DFT results

CuAl5 [P-3m1], Pb substituting for Al (site 3 of 3), 1 in 20 / LDA (remark: doubtful: it includes the strain energy of another functional's geometry) / substitution energy: 1.5 eV
orthorhombic CaIrInGa2Al [Pmma] / PBEsol / bulk modulus: 82 GPa
orthorhombic ordered Sn0.25Si0.75 [Pmmn], neutral Sn monovacancy, 32-atom cell / r2SCAN / mean outward shift of the defect site's first shell of neighbours: -0.281 Å / largest shift of a host atom: 0.610 Å
TaMo3C2N2 [P-6m2], (11-20) surface, 5.8 Å film / HSE06 / density of states within about 0.2 eV of the Fermi level: 0.467 states/eV per atom
orthorhombic Rh3Ni (1 1 0) surface [Pmmm], 10.8 Å film / PBEsol / surface energy: 2.4 J/m2
Y3Ge2 [P4/mbm], (100) surface, 3.8 Å film / r2SCAN / density of states within about 0.2 eV of the Fermi level: 1.455 states/eV per atom
rhombohedral Tl3AsSe3 (11-20) surface [R3m], 4.9 Å film / MACE-MPA-0 (machine-learned potential) / surface energy: 0.1 J/m2
In7GaSe4S4 [P1] / OFR2 / calculated widest gap near the Fermi level: 0.472 eV / calculated gap between filled and empty levels: 0.472 eV
Cd2Hg2S3Te [Pm], neutral Hg-on-Te antisite, 32-atom cell / PBEsol (remark: doubtful) / calculated widest gap near the Fermi level: 0.298 eV
LaIr2PdAl4 [R-3m], (10-10) surface, 3.7 Å film / HISS (remark: doubtful: it includes the strain energy of another functional's geometry) / surface energy: 1.7 J/m2
cubic Ba2CePtO6 [Fm-3m], neutral Ce monovacancy, 40-atom cell / HSE06 (remark: doubtful) / net spin moment of the cell: 4 μB
orthorhombic Cs2LiAgBr2Cl2 [Pmm2] / vdW-DF-cx (remark: doubtful: it includes the strain energy of another functional's geometry) / formation energy: -1.8 eV/atom
tetragonal MgPd2Ga [P4/mmm] / r2SCAN / density of states within about 0.4 eV of the Fermi level: 0.377 states/eV per atom
orthorhombic HfGeSiN4 [I2_12_12_1], neutral Ge monovacancy, 28-atom cell / MGGAC (remark: doubtful: the cell, or its vacuum, may be too small for this result) / net spin moment of the cell: 2 μB / largest spin moment on one atom: 0.530 μB
rhombohedral LaYGeSe [R3m] / HSE12s / calculated band gap: 0.0 eV
tetragonal TiW8 (1 1 0) surface [I4/mmm], 6.7 Å film / PBEsol / density of states within about 0.2 eV of the Fermi level: 0.953 states/eV per atom
MoPt5, (010) film, about 12 Å thick / r2SCAN / work function: 5.2 eV
cubic Li2PdSb [F-43m], neutral Li monovacancy (next to 4 Li and 4 Pd), 32-atom cell, from the pure elements / r2SCAN / formation energy: 1.4 eV
rhombohedral NiGeO3 (0001) surface [R-3], 18.2 Å film / HSE06 / ionization energy: 6.4 eV
tetragonal MoPd8 (1 0 0) surface [I4/mmm], 8.2 Å film / r2SCAN / surface energy: 1.9 J/m2
cubic ZnN2O6 [Pa-3] / HSE06@PBE / calculated widest gap near the Fermi level: 5.559 eV / calculated gap between filled and empty levels: 5.559 eV
triclinic ZnAs2F12 [P-1] / r2SCAN+D3(BJ) / calculated widest gap near the Fermi level: 4.572 eV / calculated gap between filled and empty levels: 4.572 eV
HfTaNb2S8 [C2/m], sheet, 2 layers / r2SCAN+D3(BJ) / mean distance to the nearest neighbour: 2.468 Å / height between the outermost atoms: 9.015 Å / mean spacing of the layers: 5.894 Å
tetragonal ordered CaZn2Ge0.5Si1.5 [P-4m2] / PBEsol / density of states within about 0.4 eV of the Fermi level: 0.195 states/eV per atom
trigonal Ba2Bi2Se5 [P-3m1], neutral Se monovacancy (next to 3 Bi), 36-atom cell / HSE06+D3(BJ) / calculated widest gap near the Fermi level: 0.711 eV / calculated gap between filled and empty levels: 0.711 eV
tetragonal TaPd [P4/nmm], Ti at the Pd position, 1 in 16 / PBEsol / substitution energy: 1.3 eV
perovskite YGaO3 [Pnma] / PBEsol / transverse speed of sound in a polycrystal: 3.732 km/s / elastic Debye temperature: 559.6 K
triclinic Ba6Ti6PO17 [P1] / HSE06 / calculated widest gap near the Fermi level: 0.820 eV / calculated gap between filled and empty levels: 0.000 eV
In3BiSe [P21/m] / PBEsol / volume: 29 Å³/atom
chalcopyrite CuBSe2, I at the Se position, 1 in 16 / r2SCAN+rVV10 / net spin moment of the cell: 1 μB / largest spin moment on one atom: 0.234 μB
tetragonal Fe3Pt2Ni5 (1 1 0) surface [P4/mmm], 5.5 Å film / PBEsol / net magnetic moment: 1.3 μB/atom
trigonal Sc2TiB6 [P-31m], Hf at the Sc position, 1 in 12 / PET-MAD-S 1.6 (machine-learned potential) / substitution energy: -0.6 eV